Simulation summary

The band of the antisymmetric Si-O stretch of O bonded to two Si (one mode per cell) at the reacting site after the step O-H* + SiMe3Cl → O-SiMe2Cl* + CH4 on α-cristobalite SiO2(101) with 4.9 single silanols per nm² (1.6 nm² cell) was studied in DFT (PBEsol) (remark: not checked against measurements; the product may have lower forms), where its absolute IR intensity A per cell (E-field perpendicular to the surface) equals 330 km/mol.
Within DFT (PBEsol), the band of the antisymmetric P-H stretch of PH2 bonded to Ge (one mode per cell) at the reacting site after the step PH3(g) → PH2* + H* (at the two atoms of one dimer (bare Ge and bare Ge)) on bare silicon (001) surface with a 2×1 reconstruction (A_cell = 2.4 nm²) (remark: not checked against measurements; the product may have lower forms; rough, from few k-points) is found to have an IR intensity per cell summed over both in-plane directions of 13 km/mol.